First-principles data

ZnGeO₂ (space group C2/m) by rev-vdW-DF2 → directionally averaged hole effective mass (harmonic mean) 0.878 m_e